{"compound": "bare (110) face of tungsten", "system": "reaction HfCp2Me2 → Hf(C5H5)2Me* + Me* (HfCp2Me2 = bis(cyclopentadienyl)dimethylhafnium) at a full inhibitor layer of (dimethylamino)trimethylsilane (bound by SiMe3(NMe2) → SiC5H14N* + ½ H2; 2.0 per nm²), 1.48 nm² cell, gas at 10 Pa", "method": "transition-state theory on optB88-vdW//r2SCAN+rVV10", "remark": "not checked against measurements; a product has no bond to the surface, and might desorb; the inhibitors move aside, over an unknown barrier; with estimated vibrations", "log10 of the reverse rate constant in s⁻¹ (250 °C)": 1.8}